Calculated properties

| Formula | Symmetry | Case | measured | Theory | Result |
|---|---|---|---|---|---|
| KBiP2Se6 | P21 | - | - | DFT-PBE | formation energy per atom -0.41 eV/atom |
| orthorhombic Co2CrBr6 | Pnnm, #58 | transition: Néel | - | r2SCAN+U+rVV10 fit to orders | mean-field Néel temperature T_N from energy mapping 149 K; Curie–Weiss temperature Θ_CW from exchange parameters fitted to magnetic orderings -165 K; magnon band width W_mag (fit to spin configurations) 26 meV; spin-wave velocity v_sw from exchange constants fitted to different magnetic orders 11.7 km s⁻¹ |
| triclinic GeI4Br | P-1, #2 | - | - | r2SCAN+D4 | formation energy per atom -0.26 eV/atom |
| monoclinic RhSbAs | P21/c, #14 | - | density = 8.55 g/cm³ (arsenopyrite, 298 K) | DFT-r2SCAN | ρ 8.41 g/cc; energy relative to competing phases -24 meV atom⁻¹; atomization energy per atom 4.18 eV/atom |